Within HSE, the (01-120) surface of CdGa4P4S (R3m) (ending in S over CdGa4P4, from the bulk band edges) is found to have an electron affinity of 3.5 eV.